Simulation summary

## otherwise hydrogen-covered silicon (001)-(2×1) surface with SB steps in the rebonded configuration, reaction SiHCl3(g) → SiCl3* + H* (dissociative adsorption) at two neighbouring rebonded atoms at a step's foot (bare Si and bare Si), 4.73 nm² cell
r²SCAN+rVV10 results
remark: not checked against measurements
adsorption energy prior to reaction, negative for binding: -0.36 eV
E(product) − E(separated reactants): -2.72 eV

## α-cristobalite SiO2(101) terminated by 4.9 non-geminal single silanol groups per nm², reaction O-WCl4* + SiH4 → O-WHCl3* + SiH3Cl (ligand swap with a co-reactant; following O-H* + WCl5 → O-WCl4* + HCl; the grafted W is bonded to one O and one OH of the surface), 1.63 nm² cell
rev-vdW-DF2//r²SCAN+rVV10 results
remark: not checked against measurements
adsorption energy prior to reaction, negative for binding: -0.28 eV
energy of the separated products relative to the separated reactants: 0.29 eV
energy of the separated products relative to the separated reactants, at the best site found: 0.26 eV
reaction energy excluding product desorption (separated reactants to adsorbed products): -0.04 eV
desorption energy of the gaseous product: 0.34 eV

## Ge(110) with H termination away from the reaction site, reaction GeH4(g) → GeH3* + H* (dissociative adsorption) at two bonded surface atoms (bare Ge and bare Ge), 1.36 nm² cell
HSE06-D3(BJ)//r²SCAN+rVV10 with a ωB97M-V cluster correction results
remark: not checked against measurements
adsorption energy prior to reaction, negative for binding: -0.39 eV
E(product) − E(separated reactants): -1.87 eV

## clean Si(001)-(2×1), reaction NH3(g) → NH2* + H* (dissociative adsorption) at neighbouring atoms of two dimers in one row (bare Ge and bare Ge), 2.36 nm² cell
rev-vdW-DF2//r²SCAN+rVV10 results
remark: not checked against measurements; the adsorbed state is at another site
adsorption energy prior to reaction, negative for binding: -1.49 eV

## hydroxylated monoclinic HfO2(-111), with 2.3 terminal OH and 2.3 bridging OH per nm², reaction (O)2Hf(NMe2)2* + H2O → (O)2Hf(NMe2)(OH)* + HNMe2 (co-reactant's ligand exchange; following O-H* + Hf(NMe2)4 → O-Hf(NMe2)3* + HNMe2 and then O-H* + O-Hf(NMe2)3* → (O)2Hf(NMe2)2* + HNMe2; the grafted Hf is bonded to four O of the surface), 1.31 nm² cell
RPBE//r²SCAN+rVV10 results
remark: not checked against measurements
adsorption energy prior to reaction, negative for binding: -0.61 eV
energy of the separated products relative to the separated reactants: -0.75 eV
reaction energy excluding product desorption (separated reactants to adsorbed products): -1.11 eV
desorption energy of the gaseous product: 0.36 eV

## NH2/NH-terminated β-Si3N4(0001) (6.0 NH2/nm², 6.0 NH/nm²), etch step (*N)2(*NH)SiBr + HF(g) → (*N)2(*NH)SiF + HBr(g) (HF replacing Br), 1.50 nm² cell
RPBE//r²SCAN+rVV10 results
remark: not checked against measurements
pre-reaction adsorption energy (negative = favorable): -0.45 eV
ΔE_rxn with reactants and products at infinite separation: -0.74 eV
final-state energy relative to the separated reactants (products still adsorbed): -0.77 eV
desorption energy of the gas-phase product: 0.03 eV